| Formula | Symmetry | Functional | Energy of mixing from KBr3 and KCl3 in the R-3m structure [meV/atom] |
|---|---|---|---|
| KBrCl2 | R-3m | PET-OMAD-S (machine-learned potential) | -71.55 |